Simulation summary

## ordered Hf₀.₅Zr₀.₅TaN in No. 74
DFT-HSE06 results
near-Fermi-level density of states (DOS, window half-width ≈ 0.4 eV): 0.334 states/eV per atom
energy relative to the composition-weighted average of ZrTaN and HfTaN in their P4/nmm forms: 0.183 meV atom⁻¹

## ordered K₀.₅Na₀.₅H₂N in No. 6
PET-OMAD-S (machine-learned potential) results
ΔEf: -0.39 eV per atom

## GaAl₂N₃ in No. 71, at 6 GPa
DFT-r2SCAN results
lowest optical phonon frequency at Γ (imaginary shown as negative): 217.8 cm⁻¹

## NbTi₂AlB in No. 123
RPA@r2SCAN results
ΔEf: -0.32 eV per atom